Computed values

* triclinic thallium lanthanum iridium oxide TlLa₁₆Ir₁₅O₄₈ (0 0 1) surface (P1̄): r2SCAN (remark: may be polar) surface energy 1.3 J/m2
* monoclinic Pd1 Ru1 Sb1 Te3 (1 0 0) surface (P2₁): r2SCAN+rVV10 surface energy 0.9 J/m2